Simulation summary

SnZrPb₂S₆ (Cm) by r²SCAN -> average S-site bond length (2 nearest neighbors) 2.632 angstrom